rev-vdW-DF2 predicts that TiMoSSe2Te in Pm (1 + 1 superlattice) has a calculated bandgap energy of 0.00 eV. LDA gives ordered ZnS0.5Se0.5 in P3m1, #156 a m_h* (harmonic average over directions) of 0.315 m0. PBEsol gives EuSrAu2As2 in P-3m1 a V/N of 23.3 Å³ per atom. PBE predicts that MgZnCd2O4 in Cm (1 + 1 superlattice) has an enthalpy of formation of -1.51 eV per atom. PBE+D3(BJ) predicts that a nanosheet of thallium(I) oxide (bilayer, parallel stacking, Tl over O) has an ionization potential of 4.76 eV. Measurements on AlAs (cubic, F-43m) find a formation enthalpy of -116.3 kJ/mol, or -0.6027 eV/atom (298 K). PET-OMAD-S (machine-learned potential) predicts that B1 aluminum arsenide has an enthalpy of formation of -0.23 eV per atom. r2SCAN gives ordered Cd0.5Zn0.5Se0.5S0.5 in P-4m2, #115 (2/2 superlattice) a m_h* (harmonic average over directions) of 0.313 m0. PBE gives CoRhCr2 in Fm-3m, #225 a magnetization M of 1.47 μB/atom. PBE+D3(BJ) gives a sheet of InGaSSe (two layers, parallel, Se over a hollow) (remark: doubtful) an ionization potential of 6.18 eV. PBEsol gives ordered Mg0.5Zn0.5SiO3 in Cm, #8 (1/1 superlattice) (remark: doubtful: it includes the strain energy of another functional's geometry) an enthalpy of formation of -2.38 eV per atom. LDA predicts that a nanosheet of hafnium disulfide has an enthalpy of formation of -1.67 eV per atom. r2SCAN+rVV10 predicts that a nanosheet of BiSbSTe2 (bilayer, one layer rotated by 180°, Te directly above Te) (remark: doubtful) has an ionization potential of 5.07 eV. HSE06@PBE predicts that a nanosheet of calcium chloride has a calculated bandgap energy of 7.56 eV. optB86b-vdW predicts that a nanosheet of indium monotelluride (parallel-stacked bilayer, Te on top of Te) has a calculated bandgap energy of 1.19 eV. HSE06@PBE gives ordered Cd0.25Hg0.25Zn0.5S0.5Se0.5 in P3m1, #156 (1/1 superlattice) a calculated bandgap energy of 1.58 eV. revPBE predicts that Ni3Pt3Mn2 in Pmmm, #47 has an electronic density of states near the Fermi level (within about 0.4 eV) of 0.884 states/eV per atom, a spin polarization around the Fermi energy of 12.19 % and a maximum local spin moment of 3.540 μ_B. PW91 gives BiNbLi2O6 in R-3, #148 (1/1 superlattice) an average electron effective mass of 0.71 m0. SevenNet-0 (machine-learned potential) predicts that NiCoFe2B4 in Pm, #6 (1/1 superlattice) has an enthalpy of formation of -0.37 eV per atom. PET-OMAD-S (machine-learned potential) gives AgAlSeS in P-4 (2 + 2 superlattice) a polycrystalline shear modulus in the Voigt-Reuss-Hill approximation of 17.98 GPa and a modulus of elasticity (Hill average) of 49.31 GPa. LDA gives a sheet of WS2 an ionization potential of 5.95 eV. Stillinger-Weber (force field) gives ordered Cd0.5Zn0.25Hg0.25S0.5Se0.5 in Pm, #6 (1/1 superlattice) a V/N of 25.0 Å³ per atom. revPBE gives ordered Cd0.25Mg0.25Zn0.5Se in P3m1, #156 a calculated bandgap energy of 1.05 eV. PBE+D3(BJ) predicts that a nanosheet of lead(II) iodide has a conduction band minimum below the vacuum level of 3.75 eV. r2SCAN predicts that Co4Ru in C2/m, #12 (remark: doubtful: it includes the strain energy of another functional's geometry) has an enthalpy of formation of 0.12 eV per atom. PBEsol gives Ni2PdPt3Fe2 in Pmm2, #25 a magnetization M of 1.17 μB/atom. MACE-MPA-0+D3(BJ) (machine-learned potential) gives In4Sb3As in Cm a V/N of 33.2 Å³ per atom. r2SCAN predicts that a nanosheet of tungsten diselenide has an ionization potential of 5.29 eV. PBE+D3(BJ) gives a sheet of CdCl2 (two layers, turned 180°, Cl over Cl) a calculated bandgap energy of 3.80 eV. PBEsol gives NiPdTe2Se2 in P2/m, #10 (1/1 superlattice) an electronic density of states near the Fermi level (within about 0.4 eV) of 0.477 states/eV per atom. As measured, GaAs (F-43m) has a bulk modulus of 75.5 GPa. PBEsol gives zinc-blende GaAs in F-43m a B_0 of 69 GPa. PBE gives Pb2CSi in R3m, #160 a calculated bandgap energy of 0.00 eV. WC predicts that BiBa4Sb in I4mm, #107 (1/1 superlattice) has a B_0 of 29 GPa.